Simulation summary

Crystal	System	Theory	Bader charge on the Cs atom [e]	Cs magnetic moment (Hirshfeld) [μ_B]	net spin moment [μ_B]	Minimum Cs–N separation [angstrom]	Minimum Cs–B separation [angstrom]
one Cs atom on free-standing single-layer h-BN from which one hexagonal ring of six atoms is removed	at the relaxed adatom position	r²SCAN+rVV10	0.82	0.12	1	3.06	3.16